| Formula | Symmetry | Case | Method | Calculated bandgap energy [eV] |
|---|---|---|---|---|
| orthorhombic ordered Zr$_{0.25}$Ti$_{0.75}$N | #74 | - | DFT (PBE) | 0.00 |
| Au3In2 | P-3m1 | +1% uniaxial strain along [11-20], other dimensions held | DFT (PBE) | 0.00 |